[PBE+D3(BJ)] Sn2Te3Se (Cm): N(E) within ~0.4 eV of EF = 0.513 states/eV per atom